Calculated properties

formula, space group, system, functional, remark, result
AlB2-type TaB2, P6/mmm, "(10-11) surface, 4.1 Å film", v2-sregTM, -, DOS near E_F (about ±0.2 eV) 0.244 states/eV per atom
cubic BaH6IrNa, "F-43m, no. 216", "V(Ba) (q = 0) defect, 72-atom supercell, referenced to the pure elements", r2SCAN meta-GGA, -, formation energy 8.52 eV
orthorhombic BaH8Ni2Sr3, "Amm2, no. 38", -, DFT-LDA, doubtful: it includes the strain energy of another functional's geometry, ΔE_f -0.48 eV per atom
rhombohedral C4NbTa2W, "R3m, no. 160", "(11-20) surface, film 6.2 angstroms in thickness", r2SCAN meta-GGA, -, γ_surf 3.07 J/m²
rhombohedral KLiSbTl, "R3m, no. 160", -, N12, doubtful: it includes the strain energy of another functional's geometry, ΔE_f -0.24 eV per atom
tetragonal PdTa, "P4/nmm, no. 129", "Ti(Pd) defect, substituted fraction x = 1/16", SevenNet-l3i5 (machine-learned potential), -, ΔE_sub 0.66 eV
CaAuBiSe3, P21/m, "(010) surface, 4.0 Å film", HSEsol, -, calculated minimum direct band gap 2.040 eV
Al4P3As, P3m1, "(11-20) surface, 9.7 Å film", MS-PBEl, -, ionisation energy 5.72 eV
cubic GeMg4O8Sn, "F-43m, no. 216", -, GGA-PBEsol, -, B_0 158 GPa
orthorhombic Au3In2Sb, "Cmcm, no. 63", "(010) surface, film 11.1 angstroms in thickness", GGA-PBEsol, -, γ_surf 0.72 J/m²
trigonal CoNb4Ni7, "P-3m1, no. 164", -, PET-OMat-S (machine-learned potential), -, Hill-averaged shear modulus G_H 80.19 GPa; VRH-averaged elastic modulus E 211.9 GPa; maximum phonon frequency at Γ (simulation cell) 373.3 cm^-1; formation energy referenced to the P63/mmc phases of NbCo2 and NbNi2 4.526 meV per atom; ν_VRH 0.321; longitudinal sound velocity v_l (polycrystalline) 5.828 km s⁻¹
Pd6SnSb2, P-62m, "(10-10) surface, 6.4 Å film", HSE06 hybrid DFT, -, DOS near E_F (about ±0.2 eV) 0.417 states/eV per atom